Simulation summary

crystal, space group, functional, bulk modulus [GPa]
Sc₂Fe₃Al, "P6₃/mmc, No. 194", PET-OMat-S (machine-learned potential), 92
ZrCl2Br2, P2/c, rev-vdW-DF2, 12
PtPdTe₄, "C2/m, No. 12", MACE-MPA-0 (machine-learned potential), 51
SnGe₅Se₃Te₃, "Cm, No. 8", DFT-PBEsol, 44
Ta₄Nb₂C₅, "C2/m, No. 12", PET-OMat-S (machine-learned potential), 253
ordered MgSe₀.₅S₀.₅, "Fmm2, No. 42", DFT-HSE06, 40
Ta₈Nb₃, "C2/m, No. 12", DFT-PBEsol, 201
HfTiInN, "P3̄m1, No. 164", DFT-PBEsol, 152
PtPd₃P, "C2/m, No. 12", PET-MAD-S 1.6 (machine-learned potential), 162
CoNi₃Cu₂, "P3̄m1, No. 164", PET-OMat-S (machine-learned potential), 177
Cu₂Rh₂Al₇, "C2/m, No. 12", PET-OMat-S (machine-learned potential), 118
In3Al2As4Sb, Imm2, DFT-PBEsol, 58
AlInN2, Cmmm, vdW-DF-cx, 143
Cs₂InBr₅, "P4/mmm, No. 123", DFT-PBEsol, 11
K₂SrCd₂O₄, "C2/m, No. 12", DFT-PBEsol, 49
Cu₅Al₄, "I4/mmm, No. 139", PET-MAD-S 1.6 (machine-learned potential), 111
B₂Al₃N₅, "Imm2, No. 44", PET-OMat-S (machine-learned potential), 237
Cu₂Ag₃Al₄, "Fmm2, No. 42", EAM (force field), 120
TaRuCo2, I4/mmm, DFT-r2SCAN, 276
HfAuIn, "P6̄m2, No. 187", DFT-PBEsol, 132
La2SiBr2, C2/m, r2SCAN+D3(BJ), 25
Ti5GeSb2, I4/mcm, PET-OMat-S (machine-learned potential), 115
Ta₃Mo₁₃, "Pm3̄m, No. 221", DFT-PBEsol, 269
Ta₁₀W, "C2/m, No. 12", EAM (force field), 201
Pt₅Sn, "C2/m, No. 12", MACE-MPA-0 (machine-learned potential), 207
ordered Ge₀.₅Sn₀.₅Se₀.₁₂₅S₀.₃₇₅Te₀.₅, "Pm, No. 6", PET-OMAD-S (machine-learned potential), 40
Ca₂ZrSnS₆, "P2₁/c, No. 14", DFT-PBEsol, 68
Y6MoO12, R-3, MACE-MPA-0 (machine-learned potential), 136
Ti4Au4AlTl3, P-43m, DFT-HSE06, 119
Li2IrCl6, R-3, rVV10, 23
Na₅HCl₄, "R3̄m, No. 166", DFT-PBEsol, 24
RbNa₂As, "Pmmn, No. 59", DFT-PBEsol, 16